[PBEsol] Ba5Mg (100) (C2/m), 13.6 Å film: N(E) within ~0.2 eV of EF = 1.637 states/eV per atom
[r2SCAN+SOC] HfRhGe (P-62m), (10-10) surface, 11.3 Å film: N(E) within ~0.2 eV of EF = 0.637 states/eV per atom